1. titanium tungsten molybdenum carbide (Ti<sub>2</sub>WMoC<sub>4</sub>) in R3m: HSEsol computed band gap 0.00 eV
2. dicobalt germanide, (100)-oriented film, ~7 Å thick, outermost Co replaced by Ni: HISS computed band gap 0.00 eV
3. lithium zinc nitride (Li<sub>4</sub>ZnN<sub>2</sub>) in R-3m, (11-20) surface plane, film thickness 9.0 Å: LDA computed band gap 1.27 eV
4. gallium aluminum nitride (GaAlN<sub>2</sub>), (010)-oriented film, ~8 Å thick, outermost Ga replaced by In: WC computed band gap 1.53 eV
5. mercury platinum chloride (HgPtCl<sub>6</sub>) in C2/m, two-dimensional crystal, layer count 1: HISS computed band gap 3.13 eV
6. Cd<sub>5</sub>Pb<sub>3</sub>S<sub>2</sub>Se<sub>2</sub>Te<sub>4</sub> in Fmmm: HSE06 computed band gap 0.00 eV
7. CdHg2Te3 in F222, (110) surface, 4.5 Å film: HSE06 computed band gap 0.00 eV
8. Sr2ZnPAs in Cmc21, (110) surface, 12.2 Å film: HISS computed band gap 1.43 eV
9. NaGeF2Br in P21/m: r²SCAN computed band gap 4.05 eV
10. MgCd<sub>3</sub>STe<sub>3</sub> in P3m1, (11-20) surface plane, film thickness 11.1 Å: HSE06 computed band gap 2.36 eV
11. Ge<sub>2</sub>STe in P2<sub>1</sub>/m, (110) surface plane, film thickness 6.6 Å: HSE06 computed band gap 1.69 eV
12. Pb<sub>3</sub>S<sub>2</sub>Se in C2/c, (010) surface plane, film thickness 19.0 Å: optB86b-vdW computed band gap 0.21 eV